First-principles data

We ran r²SCAN on an O vacancy with 2 N in place of 2 O beside it near the interface of amorphous Al2O3 on amorphous InGaZn4O7 (0.2 Å into the amorphous Al2O3 from interface 1) (remark: one site in one model; a metastable level in HSE06; the glass itself may hold the carrier; a nearby site is lower; a lower state of another sort isn't counted; includes a wider rearrangement of the stack; the same calculation in HSE06 missed its lab check) and found that its thermodynamic transition level ε(+2/+1) relative to the valence band maximum of amorphous InGaZn4O7 is 1.09 eV and its thermodynamic transition level ε(+1/0) relative to the valence band maximum of amorphous InGaZn4O7 is 0.92 eV.
We ran r²SCAN on V_O–2H complex near the interface of a-HfO2 on a-InGaZn4O7 (1.8 Å into the amorphous HfO2 from interface 1) (remark: one site in one model; one charge is only metastable; the same calculation in HSE06 missed its lab check) and found that its thermodynamic transition level ε(+2/0) relative to the valence band maximum of amorphous InGaZn4O7 is 2.45 eV.